Compound & Symmetry & System & Theory & Remark & Result \\
\hline
Fe₇Pt₂Pd₅ & P4/mmm & - & AM05 & - & electronic density of states near the Fermi level (within about 0.4 eV) 0.749 states/eV per atom; DOS spin polarization near E_F -56.81 %; maximum atom-resolved spin moment 2.910 μB \\
SnAg3Au3In5 & P3m1 & - & PBEsol & doubtful & electronic density of states near the Fermi level (within about 0.4 eV) 0.407 states/eV per atom \\
Fe₂NiB & Pnma & - & PBEsol & - & electronic density of states near the Fermi level (within about 0.4 eV) 0.880 states/eV per atom; DOS spin polarization near E_F -13.83 %; maximum atom-resolved spin moment 1.823 μB \\
HfAuMn & I4mm & constrained to the HfPdMn lattice & TM & - & electronic density of states near the Fermi level (within about 0.4 eV) 0.688 states/eV per atom; maximum atom-resolved spin moment 3.130 μB \\
Ba3NbFe2S9 & P-3m1 & at 2 GPa & HSE06 & - & electronic density of states near the Fermi level (within about 0.4 eV) 0.262 states/eV per atom; DOS spin polarization near E_F 5.32 %; maximum atom-resolved spin moment 3.907 μB \\
SnGeSeTe & R-3m & R-3m order with 25% unlike pairs & PBEsol & - & electronic density of states near the Fermi level (within about 0.4 eV) 0.109 states/eV per atom \\
Pt₂S₃Te & P-1 & under 2 GPa & PBEsol & - & electronic density of states near the Fermi level (within about 0.4 eV) 0.268 states/eV per atom \\
Zr₂MnRh & P4/mmm & P4/mmm ordered phase, 33% dissimilar pairs & r2SCAN-L & - & electronic density of states near the Fermi level (within about 0.4 eV) 0.460 states/eV per atom \\
HfZr₂S₂Te₃Se & P1 & - & r2SCAN & - & electronic density of states near the Fermi level (within about 0.4 eV) 0.171 states/eV per atom \\
Ti5Sn3 & P63/mcm & - & WC & - & electronic density of states near the Fermi level (within about 0.4 eV) 0.965 states/eV per atom \\
HfZr₂Pd₄Ge₂Si₂ & Immm & - & HSE06 & - & electronic density of states near the Fermi level (within about 0.4 eV) 0.241 states/eV per atom \\
TaW₂ & P6₃/mmc & - & r2SCAN+SOC & - & electronic density of states near the Fermi level (within about 0.4 eV) 0.723 states/eV per atom \\
W₅Ge₃ & I4/mcm & - & r2SCAN & - & electronic density of states near the Fermi level (within about 0.4 eV) 0.580 states/eV per atom \\
AuBiAs & P2₁3 & - & SOGGA & - & electronic density of states near the Fermi level (within about 0.4 eV) 0.426 states/eV per atom \\
Hf₄SiC₃ & P6₃/mmc & - & HSE06 & doubtful & electronic density of states near the Fermi level (within about 0.4 eV) 0.166 states/eV per atom \\
Zr₂Cr₂CN₃ & Imm2 & ferromagnetically ordered & r2SCAN & - & electronic density of states near the Fermi level (within about 0.4 eV) 0.418 states/eV per atom; DOS spin polarization near E_F 35.86 %; maximum atom-resolved spin moment 1.450 μB \\
PbRuO3 & Pnma & at 6 GPa & PBEsol & - & electronic density of states near the Fermi level (within about 0.4 eV) 0.704 states/eV per atom \\
MnCo₃Ga₂ & P-3m1 & under 6 GPa & LDA & - & electronic density of states near the Fermi level (within about 0.4 eV) 0.685 states/eV per atom; DOS spin polarization near E_F 39.58 %; maximum atom-resolved spin moment 2.654 μB \\
Pd₃NiAu₂ & P4/mmm & spin-unpolarized & r2SCAN & - & electronic density of states near the Fermi level (within about 0.4 eV) 1.113 states/eV per atom \\
Hf₉Pd₁₁ & I4/m & - & PBEsol & - & electronic density of states near the Fermi level (within about 0.4 eV) 0.725 states/eV per atom \\
Hf₂Nb₃AlN₆ & Amm2 & - & PBEsol & - & electronic density of states near the Fermi level (within about 0.4 eV) 0.316 states/eV per atom \\
HT-TiPtGe & Pnma & - & mTASK & doubtful: the average over energy may be far from the value at the Fermi level itself, and can even change the other way & electronic density of states near the Fermi level (within about 0.4 eV) 0.307 states/eV per atom \\
CoRu₅Sn₆ & C2/m & +2.4% biaxial (001) strain at constant perpendicular cell length & HSE06 & doubtful: the cell isn't fully relaxed & electronic density of states near the Fermi level (within about 0.4 eV) 0.331 states/eV per atom; DOS spin polarization near E_F -27.15 %; maximum atom-resolved spin moment 2.004 μB; elastic strain energy -3.664 meV atom⁻¹; average in-plane stress (tensile positive) 6.653 GPa \\
Ta2NbW8 & C2/m & - & MS-PBEl & - & electronic density of states near the Fermi level (within about 0.4 eV) 0.419 states/eV per atom \\